DFT results

We ran hybrid DFT (HSE06) on V_Ge in rutile GeO2 (charge -2, spin 1, about Ci symmetry, nucleus: Ge with 6 O at 1.77 to 1.95 Å, 3.5 Å from the atom with the most spin, mean of 2 alike) (remark: the isotropic part lacks core polarization) and found that its a_iso(⁷³Ge) is 0.62 MHz and its anisotropic ⁷³Ge hyperfine coupling constant b (A∥ = a + 2b) is -0.03 MHz.

We ran hybrid DFT (HSE06) on the H_i–P_Si complex in zinc-blende Si0.5Ge0.5 (F-43m) (an ordered alloy, charge +1, spin 1/2, about C3v symmetry, nucleus: Ge with 1 H at 1.85 Å and 3 Si at 2.36 Å, with the most spin) (remark: this charge is never the stable one; the isotropic part lacks core polarization) and found that its a_iso(⁷³Ge) is -38.3 MHz and its anisotropic ⁷³Ge hyperfine coupling constant b (A∥ = a + 2b) is -22.8 MHz.

We ran hybrid DFT (HSE06) on Ge_i in Ge-I (at the measured lattice, charge +1, spin 1/2, about Cs symmetry, nucleus: Ge with 4 Ge at 2.43 to 2.50 Å, 3.63 Å from the atom with the most spin) (remark: this charge is never the stable one; the isotropic part lacks core polarization) and found that its a_iso(⁷³Ge) is -23.9 MHz and its anisotropic ⁷³Ge hyperfine coupling constant b (A∥ = a + 2b) is -3.56 MHz.